r2SCAN gives Ti8TaW11N20 (space group P4mm) a net magnetization of 0.00 μ_B/atom.

HSE06 predicts that kesterite Ag2GeS4Zn has a calculated electronic band gap of 2.16 eV. Measurements on Ag2GeS4Zn (phase not stated) find a band gap of 2.5 eV (powder).

r2SCAN predicts that KSrVO4 (potassium strontium orthovanadate) (space group Pnma) has a ΔHf of -2.88 eV atom⁻¹.

r2SCAN predicts that the (01-13) face of HfN2Zn (space group P3m1) (remark: may be polar) has a surface energy σ of 1.79 J/m2.

r2SCAN+rVV10 gives Ge4O10Pb (space group Pnnm) a ΔHf of -1.71 eV atom⁻¹.

HSE06 predicts that CaMg3S4 (space group Pmn21) has a calculated minimum direct band gap of 4.33 eV and a theoretical density of 2.05 g cm⁻³.

RPBE predicts that the (101) face of Ga2GePt3Si3 (space group Imm2) (remark: on the Si side of (101), next to Pt and Si) has a dissociative chemisorption energy of H2 with fragments on neighbouring sites at the RPBE level of 0.06 eV.

r2SCAN+U gives MnPO4 (manganese(III) orthophosphate) (space group C2/c) a net magnetization of 0.67 μ_B/atom.

r2SCAN predicts that the (0001) face of BiLa7O48Sb8Ti8 (space group P312) has a surface energy σ of 1.27 J/m2.

r2SCAN gives Zn3BeAl8O16 (space group P-4m2) a ΔHf of -2.96 eV atom⁻¹.

HSE06 gives CuErO2 (space group P63/mmc) (remark: 4f levels left out) a calculated minimum direct band gap of 4.08 eV.

r2SCANh gives PtSc15Ge8Se32 (space group C2/m) a ΔHf of -1.34 eV atom⁻¹.

r2SCAN+rVV10 gives Cu2S5Si2 (space group Cmc21) a net magnetization of 0.00 μ_B/atom.

PBEsol predicts that the (001) surface of MgTi2O4 (space group Cmcm) has a surface energy σ of 1.18 J/m2.

r2SCAN predicts that ZrO2 (space group C2/m) has a theoretical density of 4.59 g cm⁻³, a decomposition energy (negative if stable) of 91 meV/atom and a cohesion energy of 7.44 eV atom⁻¹. In experiments on ZrO2 (phase not stated), the density is 5.76 g/cm³ and the cohesive energy is 7.7 eV per atom (heat of atomization, solid oxide).

r2SCAN gives Zn8Ge3SiO16 (space group P-4m2) a bulk elastic modulus of 198 GPa.